Simulation summary

Q: What does LDA give for hexagonal N2 Nb1 Ta1(112̄0) (P6̄m2) (4.4 Å film)?
A: The surface energy γ is 3.5 J m-2.

Q: What does SevenNet-l3i5 (machine-learned potential) give for monoclinic B2 Co1 Ni1(001) (P2₁/m) (10.7 Å film)?
A: The surface energy γ is 2.0 J m-2.

Q: What does PBEsol give for orthorhombic Re1 S2 Ta1 Te2(110) (Imm2) (10.2 Å film)?
A: The surface energy γ is 0.6 J m-2.

Task: estimate the PET-OMat-S (machine-learned potential) result for orthorhombic Cr1 Ge1 Te2(001) (Pnnm) (8.1 Å film).
Answer: surface energy γ 0.3 J m-2

Task: estimate the PBE result for trigonal Co1 Cu1 Sn2(101̄0) (P3̄m1) (6.9 Å film) (remark: doubtful: it includes the strain energy of another functional's geometry).
Answer: surface energy γ 1.0 J m-2

Q: What does MACE-MPA-0 (machine-learned potential) give for fluorite-type cobalt disilicide(111) (Fm3̄m) (6.2 Å film)?
A: The surface energy γ is 1.5 J m-2.

Task: estimate the PBE result for α-titanium(0001) (P6₃/mmc) (11.3 Å film) (remark: doubtful: it includes the strain energy of another functional's geometry).
Answer: surface energy γ 2.0 J m-2
In the lab, Ti (P63/mmc) shows a mean surface energy of 1.7 J/m².

Task: estimate the r2SCAN result for the (11-20) surface of alpha-GeTe (R3m) (4.2 Å film) (remark: doubtful: it includes the strain energy of another functional's geometry).
Answer: surface energy γ 0.2 J m-2

Task: estimate the PBEsol result for orthorhombic Ti1 W2(100) (Fmmm) (6.3 Å film) (remark: doubtful: it includes the strain energy of another functional's geometry).
Answer: surface energy γ 3.5 J m-2

Q: What does LDA give for the (11-20) surface of wurtzite ZnS (P63mc) (9.5 Å film) (remark: doubtful: it includes the strain energy of another functional's geometry)?
A: The surface energy γ is 0.6 J m-2.

Task: estimate the SevenNet-0 (machine-learned potential) result for monoclinic Al1 Ga1 N3 Y1(100) (P2₁) (10.2 Å film).
Answer: surface energy γ 1.4 J m-2

Task: estimate the PW91 result for the (110) surface of CoN (F-43m) (9.0 Å film) (remark: doubtful: it includes the strain energy of another functional's geometry).
Answer: surface energy γ 1.1 J m-2

Task: estimate the PET-OMat-S (machine-learned potential) result for the (110) surface of Ta (Im-3m) (13.9 Å film).
Answer: surface energy γ 2.2 J m-2
In the lab, Ta (bcc, Im-3m) shows a mean surface energy of 2.8 J/m².

Task: estimate the PBEsol result for tetragonal Al5 As3 P2(100) (I4̄m2) (7.9 Å film).
Answer: surface energy γ 0.9 J m-2

Q: What does PBE give for the (101) surface of SrFe2As2 (I4/mmm) (3.8 Å film) (remark: doubtful)?
A: The surface energy γ is 1.1 J m-2.

Task: estimate the PBE result for tetragonal Al3 Au1 La1(100) (I4mm) (6.5 Å film) (remark: doubtful: it includes the strain energy of another functional's geometry).
Answer: surface energy γ 1.2 J m-2

Task: estimate the PBE result for rhombohedral Al1 Cu1(101̄1) (R3̄m) (7.2 Å film).
Answer: surface energy γ 0.9 J m-2

Q: What does PBEsol give for orthorhombic Mo1 W1(001) (Pmmm) (4.4 Å film)?
A: The surface energy γ is 3.2 J m-2.

Q: What does WC give for monoclinic Mg4 O5 Zn1(100) (C2/m) (4.3 Å film) (remark: doubtful: it includes the strain energy of another functional's geometry)?
A: The surface energy γ is 3.4 J m-2.

Q: What does PBE give for hexagonal Ag1 Li2 P1(0001) (P6₃/mmc) (7.7 Å film)?
A: The surface energy γ is 0.4 J m-2.

Task: estimate the PBE result for the (001) surface of FeSb2 (Pnnm) (4.7 Å film) (remark: doubtful: it includes the strain energy of another functional's geometry).
Answer: surface energy γ 1.2 J m-2

Task: estimate the PBEsol result for monoclinic InGaO₃(001) (17.7 Å film).
Answer: surface energy γ 1.5 J m-2

Task: estimate the r2SCAN result for trigonal Sb2 Sr1 Zn2(112̄0) (P3̄m1) (9.0 Å film) (remark: doubtful: it includes the strain energy of another functional's geometry).
Answer: surface energy γ 0.5 J m-2

Q: What does MACE-MPA-0 (machine-learned potential) give for cubic Fe1 Ru1(110) (Pm3̄m) (4.2 Å film)?
A: The surface energy γ is 2.0 J m-2.